Formula & Symmetry & Theory & Result \\
\hline
MnGa12 & Im-3m & r2SCAN meta-GGA & NN Ga–Ga separation 2.69 angstrom; Mn–Ga nearest-neighbor distance 2.77 angstrom \\
Y$_2$Zn$_3$In & Fmmm, orthorhombic & r2SCAN meta-GGA & NN Zn–Zn separation 2.51 angstrom; Zn–In nearest-neighbor distance 2.67 angstrom; Y–Zn nearest-neighbor distance 3.09 angstrom; Y–In nearest-neighbor distance 3.19 angstrom \\